(101) surface of α-cristobalite SiO₂ with 4.9 Q³ silanols per nm², reaction O-H* + WCl6 → O-WCl5* + HCl (first ligand exchange), 1.63 nm² cell by transition-state theory on HSE06-D3(BJ)//r²SCAN+rVV10 (remark: r2SCAN+rVV10 missed its lab check on barriers; a lower path may exist) => log10 of the first-order rate constant in s⁻¹ for barrier crossing from the adsorbed state at 300 °C 4.9, log10 of the first-order rate constant in s⁻¹ for barrier crossing from the adsorbed state at 400 °C 5.9
BN [F-43m], Co on B's site, charge -1, spin 3/2, about Td symmetry, nucleus: N with 4 B at 1.54 to 1.57 Å, 3.98 Å from the atom with the most spin, mean of 12 alike by DD-PBE0 on HSE06 geometries => isotropic hyperfine parameter A_iso of ¹⁴N 1.09 MHz, dipolar hyperfine coupling T of ¹⁴N (A∥ = A_iso + 2T) 0.20 MHz, ¹⁴N nuclear quadrupole coupling constant -0.48 MHz, N↑ − N↓ in the atom's Voronoi cell 0.007 electrons